Compound; Space group; Case; Functional; Remark; Lowest principal value of the saddle's elastic dipole less the ground state's orientation average (positive if it expands the crystal) [eV]; Middle principal value of the saddle's elastic dipole less the ground state's orientation average (positive if it expands the crystal) [eV]; Highest principal value of the saddle's elastic dipole less the ground state's orientation average (positive if it expands the crystal) [eV]
diamond cubic silicon; -; cobalt diffusing interstitially, path: the lowest for long-range travel, charge 0; r²SCAN; "a rival form or path lies close; this method missed its lab check"; 1.8; 2.9; 4.3
BN; F-43m; Al migration by the vacancy mechanism, path: the lowest for long-range travel, on B's site, paired with a vacancy of B, charge -3; PBEsol; "a rival form or path lies close; not checked against measurements"; -7.9; -4.4; 14.3
CuAu-I ordered InGaAs2; P-4m2; Ag migration by the interstitial mechanism, an ordered alloy, path: the lowest for long-range travel, charge +1; HSE06; "a rival form or path lies close; not checked against measurements"; -0.8; 1.7; 3.1
bixbyite In2O3; Ia-3; Zn migration by the interstitial mechanism, path: the lowest for long-range travel, charge +2; PBEsol; not checked against measurements; -1.0; 8.2; 9.7